First-principles data

HSE gives a Ga monovacancy (VGa) in CuAu-I ordered InGaAs2 (P-4m2) (an ordered alloy, in its lowest form at each charge) (remark: the spin is unsure; not checked against measurements) a defect relaxation volume in charge state -1 at E_F = E_VBM of -9.3 Å³, a relaxation volume in charge state -1 with the Fermi level at the conduction band minimum of -25.9 Å³, a sensitivity of the defect formation energy to biaxial tensile strain in the (001) plane, charge state -1, electron chemical potential at the VBM of 21 meV/%, a formation energy change per unit tensile strain under uniaxial stress along [100] (tetragonal axes), lowest value over orientations, q = -1, E_F at the valence band maximum of -4 meV/% and a formation energy change per unit tensile strain under uniaxial stress along [100] (tetragonal axes), highest value over orientations, q = -1, E_F at the valence band maximum of 24 meV/%.

HSE06+rVV10 on r2SCAN+rVV10 geometries predicts that single Co atom on freestanding 1T-HfS2 monolayer with one S vacancy in the top S layer (where it lands from above, in a periodic sheet of 47 atoms) (remark: the spin state depends on the k-mesh) has a HOMO energy relative to the vacuum level on the atom's side of -5.00 eV and an E_LUMO − E_vac (atom side) of -4.71 eV.